Calculated properties

DFT (PBEsol) gives a neutral C interstitial defect in hcp yttrium (36-atom cell) a displacement d_max of the most displaced host atom of 0.077 angstrom.
DFT (PBEsol) predicts that a neutral P interstitial in skutterudite-type nickel triphosphide (32-atom cell) has a displacement d_max of the most displaced host atom of 0.119 angstrom.
DFT (PBEsol) predicts that a neutral Cu interstitial defect in MgSnSb2 (#160) (28-atom cell) has a displacement d_max of the most displaced host atom of 2.807 angstrom.
DFT (PBEsol) predicts that a neutral Li interstitial defect in alpha-magnesium antimonide (45-atom cell) has a displacement d_max of the most displaced host atom of 0.129 angstrom.
DFT (PBEsol) predicts that a neutral C interstitial defect in cobalt ditelluride (#58) (24-atom cell) has a displacement d_max of the most displaced host atom of 0.294 angstrom.
DFT (PBEsol) predicts that a neutral H interstitial defect in ScGaAl2O6 (#146) (40-atom cell) has a displacement d_max of the most displaced host atom of 0.437 angstrom.
r2SCAN meta-GGA predicts that a neutral Ir interstitial in fcc Ir (Fm-3m) (27-atom cell) has a displacement d_max of the most displaced host atom of 0.373 angstrom.
DFT (PBEsol) predicts that a neutral Ge interstitial in Ge3N4 (I-43d) (28-atom cell) has a displacement d_max of the most displaced host atom of 1.101 angstrom.
r2SCAN meta-GGA gives a neutral B interstitial defect in C15 ZrMo2 (#227) (24-atom cell) a displacement d_max of the most displaced host atom of 0.605 angstrom.
DFT (PBE) predicts that a neutral Ga interstitial in LiGaAsI (#160) (28-atom cell) has a displacement d_max of the most displaced host atom of 0.402 angstrom.
PBE+D3(BJ) predicts that a neutral F interstitial defect in TaWS4 (#187) (24-atom cell) (remark: doubtful: a label or description may not fit the structure that was computed) has a displacement d_max of the most displaced host atom of 0.651 angstrom.
r2SCAN meta-GGA gives a neutral Au interstitial in ThAu (#63) (24-atom cell) a displacement d_max of the most displaced host atom of 0.557 angstrom.
r2SCAN meta-GGA gives a neutral H interstitial defect in cuprite copper(I) oxide (24-atom cell) a displacement d_max of the most displaced host atom of 0.152 angstrom.
r2SCAN meta-GGA gives a neutral N interstitial defect in fully lithiated graphite (LiC6) (42-atom cell) a displacement d_max of the most displaced host atom of 0.611 angstrom.
DFT (PBEsol) predicts that a neutral Mg interstitial in MgZnGe2O6 (#146) (40-atom cell) has a displacement d_max of the most displaced host atom of 0.468 angstrom.
PBE+D3(BJ) gives a neutral H interstitial defect in TiZrS2Se2 (#164) (24-atom cell) a displacement d_max of the most displaced host atom of 0.129 angstrom.
DFT (PBE) gives a neutral Te interstitial in Pb2SeTe (#6) (24-atom cell) a displacement d_max of the most displaced host atom of 1.499 angstrom.
DFT (PBEsol) predicts that a neutral H interstitial in Co4GeSi3 (R3) (32-atom cell) has a displacement d_max of the most displaced host atom of 0.079 angstrom.
r2SCAN meta-GGA gives a neutral He interstitial defect in Sc3Al2N5 (#12) (30-atom cell) a displacement d_max of the most displaced host atom of 0.116 angstrom.
DFT (PBEsol) gives a neutral C interstitial defect in ScTaH2 (#47) (32-atom cell) a displacement d_max of the most displaced host atom of 0.196 angstrom.
r2SCAN meta-GGA gives a neutral Ga-site vacancy (3-fold site) in Ga3AsN2 (#36) (36-atom cell) a displacement d_max of the most displaced host atom of 0.699 angstrom.
DFT (PBEsol) gives a neutral C interstitial in zinc-blende hafnium monocarbide (32-atom cell) a displacement d_max of the most displaced host atom of 0.540 angstrom.
DFT (PBE) predicts that a neutral F interstitial in SnGe (F-43m) (32-atom cell) has a displacement d_max of the most displaced host atom of 0.025 angstrom.
r2SCAN meta-GGA predicts that a neutral Zn interstitial in Hg2ZnTeS2 (#8) (30-atom cell) has a displacement d_max of the most displaced host atom of 1.572 angstrom.
rev-vdW-DF2 predicts that a neutral H interstitial in WMoSe2Te2 (P-6m2) (24-atom cell) has a displacement d_max of the most displaced host atom of 0.038 angstrom.
r2SCAN meta-GGA predicts that a neutral C vacancy (site 5 of 5) in Zr3WTiC5 (R3m) (30-atom cell) (remark: doubtful: the cells may differ in a second way, such as a distortion that only some of them made, so their differences needn't come from the stated change) has a displacement d_max of the most displaced host atom of 0.259 angstrom.
r2SCAN meta-GGA predicts that a neutral N interstitial in NbMoN2 (#25) (32-atom cell) has a displacement d_max of the most displaced host atom of 0.634 angstrom.
DFT (PBE) gives a neutral H interstitial defect in TiSiC2 (#186) (32-atom cell) a displacement d_max of the most displaced host atom of 0.833 angstrom.
DFT (PBEsol) gives a neutral P interstitial in TaNb5AsP5 (#8) (36-atom cell) a displacement d_max of the most displaced host atom of 1.857 angstrom.
DFT (PBE) gives a neutral Sn interstitial in wurtzite tin carbide (#186) (36-atom cell) a displacement d_max of the most displaced host atom of 1.048 angstrom.
DFT (PBE) gives a neutral Zr interstitial in ZrO2 (Pbcn) (24-atom cell) a displacement d_max of the most displaced host atom of 0.249 angstrom.
DFT-LDA gives a neutral H interstitial in BaNbO3 (P63/mmc) (30-atom cell) a displacement d_max of the most displaced host atom of 0.222 angstrom.